According to DFT-LDA, a neutral P vacancy (next to 1 Al and 3 Ga) in GaAl3P3As [R3m] (32-atom cell, from the pure elements) (remark: doubtful) has a defect formation enthalpy ΔHf of 3.36 eV. At the PET-OMat-S (machine-learned potential) level, a neutral Se vacancy (V_Se) (site 1 of 3) in a sheet of PdNb2S3Se3 (27-atom cell, from the pure elements) shows a defect formation enthalpy ΔHf of 1.73 eV. At the r2SCAN meta-GGA level, a neutral Ta vacancy in a sheet of TaS2 (36-atom cell, S-rich) (remark: doubtful) shows a defect formation enthalpy ΔHf of -0.21 eV. According to AM05, a neutral Li interstitial defect (Li_i) in Ga5InAs6 [P3m1] (36-atom cell, from the pure elements) (remark: doubtful: it includes the strain energy of another functional's geometry) has a defect formation enthalpy ΔHf of 0.10 eV. At the MACE-MPA-0+D3(BJ) (machine-learned potential) level, a neutral N vacancy (V_N) (next to 3 Ga and 1 In) in InGaN2 [R3m] (28-atom cell, from the pure elements) shows a defect formation enthalpy ΔHf of 2.52 eV. According to DFT (PBEsol), a neutral Hf vacancy (V_Hf) in Hf2Ta3C5 [Immm] (30-atom cell, from the pure elements) has a defect formation enthalpy ΔHf of 6.62 eV. According to DFT (PBE), a neutral Al-on-In antisite (Al_In) (site 1 of 2) in In3AlP4 [Pmm2] (32-atom cell, from the pure elements) has a defect formation enthalpy ΔHf of -0.73 eV. According to PET-OMat-S (machine-learned potential), a neutral P-on-Ga antisite (P_Ga) (site 2 of 2) in In3Ga2P3Sb2 [Cm] (30-atom cell, from the pure elements) has a defect formation enthalpy ΔHf of 1.88 eV. At the DFT (PBEsol) level, a neutral Ti vacancy (V_Ti) (next to 3 Hf and 9 Ti) in HfTi2 [P-3m1] (24-atom cell, Ti-rich) shows a defect formation enthalpy ΔHf of 2.12 eV. According to DFT (PBE), a neutral Ge vacancy (V_Ge) in SiGe [P3m1] (36-atom cell, Si-rich) (remark: doubtful: it includes the strain energy of another functional's geometry) has a defect formation enthalpy ΔHf of 2.62 eV. According to PET-MAD-S 1.6 (machine-learned potential), a neutral Sn vacancy (V_Sn) in Ge7Sn [P3m1] (under +3% of biaxial strain in the (0001) plane, 32-atom cell, Sn-rich) has a defect formation enthalpy ΔHf of 3.08 eV. At the RPBE level, a neutral Se-on-Mo antisite (Se_Mo) in TiMoS2Se2 [P3m1] (24-atom cell, from the pure elements) (remark: doubtful: it includes the strain energy of another functional's geometry) shows a defect formation enthalpy ΔHf of 5.08 eV. According to r2SCAN meta-GGA, a neutral C vacancy (V_C) (site 1 of 5) in HfTa2Nb2C5 [Cm] (30-atom cell, from the pure elements) has a defect formation enthalpy ΔHf of 0.78 eV. According to MACE-MPA-0 (machine-learned potential), a neutral Li interstitial defect (Li_i) in body-centered tetragonal zinc oxide (32-atom cell, from the pure elements) has a defect formation enthalpy ΔHf of -0.59 eV. According to SevenNet-0 (machine-learned potential), a neutral In-on-Cd antisite (In_Cd) in CdInGaSe4 [I-4] (35-atom cell, from the pure elements) has a defect formation enthalpy ΔHf of -0.03 eV. At the PBE+D3(BJ) level, a neutral Ti vacancy in TiPtSe2Te2 [Pm] (24-atom cell, from the pure elements) shows a defect formation enthalpy ΔHf of 3.61 eV.